RPA+rSE@PBEsol//r2SCAN+rVV10 gives MeOH adsorbed on fluorinated α-Al2O3(0001), with 15.3 bridging F per nm² (coverage 0.73 per nm², intact) (remark: not checked against measurements) an E_slab+ads − E_slab − E_ads,free of -0.22 eV.
RPA+rSE@PBEsol//r2SCAN+rVV10 predicts that NH3 adsorbed on a free monolayer of h-BN (coverage 0.74 per nm², intact) (remark: not checked against measurements) has an E_slab+ads − E_slab − E_ads,free of -0.13 eV.
r2SCAN+rVV10 predicts that AlCl3 on Si-H-terminated α-cristobalite SiO2(101) (4.9 Si-H per nm²) (coverage 0.61 per nm², intact) (remark: not checked against measurements; counts from the monomer, though the vapour can be largely dimers) has an E_slab+ads − E_slab − E_ads,free of -0.96 eV.
optB88-vdW//rev-vdW-DF2 gives the MoOCl3/Mo(321) adsorption system (remark: the same calculation in rev-vdW-DF2 missed its lab check; some starts fell apart, so it may be short-lived) a chemisorption or physisorption energy (negative if bound) of -6.35 eV and a formation energy referenced to solid Mo and gas-phase HCl, H2O and H2 of -7.11 eV.
ωB97M-V//r2SCAN+rVV10 gives SiHMe3 adsorbed on a free monolayer of WSe2 (coverage 0.66 per nm², intact) (remark: not checked against measurements) an E_slab+ads − E_slab − E_ads,free of -0.42 eV.
r2SCAN+rVV10 predicts that HfCl4 adsorbed on hydroxylated anatase TiO2(001) with 4.7 × 10¹⁴ terminal OH per cm² (coverage 0.78 per nm², intact) (remark: not checked against measurements; the real surface's reconstruction is left out) has an E_slab+ads − E_slab − E_ads,free of -1.54 eV.
RPBE//rev-vdW-DF2 gives the SiCl2 adsorbate on the Ni/Si-terminated NiSi(111) facet (remark: the same calculation in rev-vdW-DF2 missed its lab check) a chemisorption or physisorption energy (negative if bound) of -1.79 eV and a formation energy taking HCl(g), SiH4(g) and H2(g) as reference states of -1.87 eV.
r2SCAN+rVV10 predicts that SiMe3(NMe2) adsorbed on bare monoclinic HfO2(-111) (coverage 0.76 per nm², intact) (remark: not checked against measurements) has an E_slab+ads − E_slab − E_ads,free of -1.42 eV.
RPBE-D3//r2SCAN+rVV10 gives Ti(NMe2)4 adsorbed on fluorinated monoclinic ZrO2(-111), with 18.0 F per nm² (coverage 0.75 per nm², intact) (remark: not checked against measurements; the surface is metastable, as it has a lower form; a bond of the surface opens) an E_slab+ads − E_slab − E_ads,free of -0.77 eV.
RPBE//rev-vdW-DF2 predicts that Al(N(CH3)2)2(acac) adsorbed on the Al/Ir-terminated IrAl(110) surface (acac: acetylacetonate) (remark: the same calculation in rev-vdW-DF2 missed its lab check) has a chemisorption or physisorption energy (negative if bound) of 0.25 eV and a ΔE_form, energy zero set by solid Al and CH4, H2O, NH3 and H2 gases of 9.11 eV.
RPA@PBEsol//r2SCAN+rVV10 gives H2O on Ge(100)-(2×1) with each dimer atom capped by a single H (coverage 0.78 per nm², intact) (remark: not checked against measurements) an E_slab+ads − E_slab − E_ads,free of -0.17 eV.
r2SCAN+rVV10//rev-vdW-DF2 gives WO3 adsorbed on W(110) (remark: the same calculation in rev-vdW-DF2 missed its lab check) a chemisorption or physisorption energy (negative if bound) of -6.67 eV and a formation energy with W(s), H2O(g) and H2(g) as reference states of -3.00 eV.